DFT results

According to r2SCAN meta-GGA, Ti4CN3 in Pmmm, No. 47 has a N(E) within ~0.2 eV of EF of 0.388 states/eV per atom.